Simulation summary

Compound; System; Theory; Remark; ⁷¹Ga quadrupole coupling C_Q (eQV_zz/h) [MHz]; Asymmetry parameter of the nuclear quadrupole interaction
InGaZnO4 (amorphous); "Ga atom (neighbours O at 1.81, 1.84 and 1.88 Å; H at 1.59 Å; nearest metal Ga at 2.81 Å; 1.59 Å from the defect) at interstitial H (charge -1; as H on metal; nearest metals Ga at 1.6 Å, Ga at 2.1 Å, Zn at 3.3 Å, In at 3.3 Å and Ga at 3.3 Å)"; LAK on r²SCAN geometries; "such values missed their lab check; a learned potential made the glass; usually not the lowest form at this charge"; 17.1; 0.27